Simulation summary

When actinium manganese germanide (AcMnGe) (space group P4/nmm, #129) (double counting: fixed, kelvin: 600) is calculated with PBEsol+DMFT at 600 K with a fixed double counting, paramagnetic, the paramagnetic DMFT band gap is 0.0 eV, the largest long-time local moment (z component, paramagnetic DMFT) is 3.5 μB and the maximum instantaneous local moment along a single axis (DMFT) is 3.67 μB.
When manganese cobalt boride (Mn6CoB6) (space group Cmmm, #65) (double counting: fixed, kelvin: 600) is calculated with PBEsol+DMFT at 600 K with a fixed double counting, paramagnetic, the paramagnetic DMFT band gap is 0.0 eV, the largest long-time local moment (z component, paramagnetic DMFT) is 1.7 μB and the maximum instantaneous local moment along a single axis (DMFT) is 2.53 μB.